Formula; Symmetry; Functional; Volume [Å³ per atom]
SrMgCuGe2; I-4m2; DFT-r2SCAN; 20.6